Computed values

[SevenNet-0 (machine-learned potential)] orthorhombic Al2TaNbO8 [Immm, #71]: transverse sound velocity v_t of the polycrystalline aggregate = 4.166 km/s, elastic-constant Debye temperature T_D = 628.9 K
[PET-OMAD-S (machine-learned potential)] monoclinic Cu4Bi3SbS8 [Pm, #6]: transverse sound velocity v_t of the polycrystalline aggregate = 1.958 km/s, elastic-constant Debye temperature T_D = 237.1 K
[PET-OMAD-S+D3(BJ) (machine-learned potential)] Cd6SeS5 [Cm]: transverse sound velocity v_t of the polycrystalline aggregate = 1.696 km/s, elastic-constant Debye temperature T_D = 196.5 K
[PET-OMat-S (machine-learned potential)] orthorhombic Hf3Ti3Cr2N8 [Immm, #71]: transverse sound velocity v_t of the polycrystalline aggregate = 3.763 km/s, elastic-constant Debye temperature T_D = 572.7 K
[SevenNet-0 (machine-learned potential)] triclinic Zn3CdSe4O12 [P-1, #2]: transverse sound velocity v_t of the polycrystalline aggregate = 2.151 km/s, elastic-constant Debye temperature T_D = 308.8 K
[PBEsol] Cs3RbF4 [Pm-3m]: transverse sound velocity v_t of the polycrystalline aggregate = 1.574 km/s, elastic-constant Debye temperature T_D = 178.2 K
[EAM (force field)] Fe4CoNi3Al8 [Pm-3m]: transverse sound velocity v_t of the polycrystalline aggregate = 2.638 km/s, elastic-constant Debye temperature T_D = 372.2 K
[SevenNet-l3i5 (machine-learned potential)] LaLuAl2O6 [R3]: transverse sound velocity v_t of the polycrystalline aggregate = 3.663 km/s, elastic-constant Debye temperature T_D = 548.4 K
[MACE-MPA-0 (machine-learned potential)] H2YGaO4 [Pm]: transverse sound velocity v_t of the polycrystalline aggregate = 3.273 km/s, elastic-constant Debye temperature T_D = 505.3 K
[PET-OMAD-S (machine-learned potential)] monoclinic MgZnCd8Se10 [Pm, #6]: transverse sound velocity v_t of the polycrystalline aggregate = 1.675 km/s, elastic-constant Debye temperature T_D = 186.4 K
[SevenNet-0 (machine-learned potential)] monoclinic Cd6ZnHg3Se2Te8 [C2, #5]: transverse sound velocity v_t of the polycrystalline aggregate = 1.304 km/s, elastic-constant Debye temperature T_D = 134.5 K
[PBE] trigonal Hg3Zn3Se3Te2S [P31m, #157]: transverse sound velocity v_t of the polycrystalline aggregate = 1.654 km/s, elastic-constant Debye temperature T_D = 181.2 K
[PBE] Zn2CdHgSe4 [P-42m]: transverse sound velocity v_t of the polycrystalline aggregate = 1.829 km/s, elastic-constant Debye temperature T_D = 204.0 K
[r2SCAN] cubic La4Pt4Bi3Sb [P-43m, #215]: transverse sound velocity v_t of the polycrystalline aggregate = 1.791 km/s, elastic-constant Debye temperature T_D = 197.9 K
[PBEsol] rhombohedral Ga2LuAlO6 [R3, #146]: transverse sound velocity v_t of the polycrystalline aggregate = 3.467 km/s, elastic-constant Debye temperature T_D = 531.5 K
[PBEsol] La2Br5Cl [Pm]: transverse sound velocity v_t of the polycrystalline aggregate = 1.819 km/s, elastic-constant Debye temperature T_D = 195.2 K
[PET-OMat-S (machine-learned potential)] monoclinic PdPt2Ni3Ge2Si [Pm, #6]: transverse sound velocity v_t of the polycrystalline aggregate = 1.938 km/s, elastic-constant Debye temperature T_D = 272.1 K
[PET-OMAD-S (machine-learned potential)] Hf2ZrSi3N8 [P1]: transverse sound velocity v_t of the polycrystalline aggregate = 3.283 km/s, elastic-constant Debye temperature T_D = 482.1 K
[SevenNet-l3i5 (machine-learned potential)] Cs2AgAuO2 [Fmmm]: transverse sound velocity v_t of the polycrystalline aggregate = 1.216 km/s, elastic-constant Debye temperature T_D = 132.7 K
[r2SCAN] cubic Hg4TeS3 [P-43m, #215]: transverse sound velocity v_t of the polycrystalline aggregate = 1.283 km/s, elastic-constant Debye temperature T_D = 141.8 K
[PBE] rhombohedral Al3InO6 [R3, #146]: transverse sound velocity v_t of the polycrystalline aggregate = 4.679 km/s, elastic-constant Debye temperature T_D = 725.9 K
[MACE-MPA-0 (machine-learned potential)] In4Al3GaP8 [P3m1]: transverse sound velocity v_t of the polycrystalline aggregate = 3.097 km/s, elastic-constant Debye temperature T_D = 359.1 K
[GFN1-xTB (tight binding)] triclinic InGa2Al3As3P3 [P1, #1]: transverse sound velocity v_t of the polycrystalline aggregate = 2.594 km/s, elastic-constant Debye temperature T_D = 305.5 K
[PBEsol] monoclinic KLaC2O6 [Cm, #8]: transverse sound velocity v_t of the polycrystalline aggregate = 2.320 km/s, elastic-constant Debye temperature T_D = 323.9 K
[Stillinger-Weber (force field)] monoclinic Zn3Cd5S4Se2Te2 [Cm, #8]: transverse sound velocity v_t of the polycrystalline aggregate = 2.510 km/s, elastic-constant Debye temperature T_D = 282.0 K
[PBEsol] tetragonal SnSiGe2 [P-4m2, #115]: transverse sound velocity v_t of the polycrystalline aggregate = 2.883 km/s, elastic-constant Debye temperature T_D = 326.8 K
[PET-OMAD-S (machine-learned potential)] monoclinic HfZr7C2N6 [Pm, #6]: transverse sound velocity v_t of the polycrystalline aggregate = 4.200 km/s, elastic-constant Debye temperature T_D = 606.7 K
[LDA] tetragonal Si5Ge2C [P-42m, #111]: transverse sound velocity v_t of the polycrystalline aggregate = 4.502 km/s, elastic-constant Debye temperature T_D = 575.1 K
[EAM (force field)] monoclinic Fe2MoNi2 [C2/m, #12]: transverse sound velocity v_t of the polycrystalline aggregate = 2.614 km/s, elastic-constant Debye temperature T_D = 375.8 K
[PET-MAD-S 1.6 (machine-learned potential)] monoclinic Ti2Ta2NbVSi12 [C2, #5]: transverse sound velocity v_t of the polycrystalline aggregate = 4.658 km/s, elastic-constant Debye temperature T_D = 634.8 K
[MACE-MPA-0 (machine-learned potential)] triclinic Li4H4SeSO10 [P1, #1]: transverse sound velocity v_t of the polycrystalline aggregate = 2.858 km/s, elastic-constant Debye temperature T_D = 418.6 K
[PET-MAD-S 1.6+D3(BJ) (machine-learned potential)] monoclinic YScAl4N6 [Pm, #6]: transverse sound velocity v_t of the polycrystalline aggregate = 5.278 km/s, elastic-constant Debye temperature T_D = 799.8 K